InAl4P2Sb3 (Cm)
functional: HSE06 hybrid DFT
mean distance from P to its 4 nearest neighbours: 2.436 Å

InAl7N5As2P (Pm)
functional: r2SCAN meta-GGA
mean distance from P to its 4 nearest neighbours: 2.312 Å
mean distance from As to its 4 nearest neighbours: 2.325 Å

In4Ga2As3PSb2 (P1)
functional: r2SCAN meta-GGA
mean distance from P to its 4 nearest neighbours: 2.528 Å

Be2Al2Si2P5N (P1)
functional: r2SCAN meta-GGA
mean distance from P to its 4 nearest neighbours: 2.251 Å